Q: What does PBEsol on HSE06 geometries give for a Tc substitutional on Sn in rutile SnO2 (No. 136) (charge 0, spin 3/2, about D2h symmetry, nucleus: Sn with 6 O at 2.06 to 2.07 Å, 3.71 Å from the atom with the most spin, mean of 4 alike, the lower in isotropic coupling's size of 2 such)?
A: The net spin on the atom (in its Voronoi cell) is 0.005 electrons.

Task: estimate the harmonic transition-state theory on optB88-vdW//rev-vdW-DF2 result for the reaction HCHO* → CH2* + O* on Ir(111) precovered with 2.9 PF3 per nm² (1.03 nm² cell) (remark: the same calculation in rev-vdW-DF2 missed its lab check on clean surfaces' barriers).
Answer: log10 of the forward rate constant in s⁻¹ (200 °C) 3.2, log10 of the forward rate constant in s⁻¹ (300 °C) 5.0 and log10 of the forward rate constant in s⁻¹ (400 °C) 6.2